First-principles data

According to PBE+D3(BJ), trigonal Te [P3121] (+2% uniaxial strain along [1-100]) has a lowest optical phonon frequency at Γ (imaginary shown as negative) of 79.96 1/cm.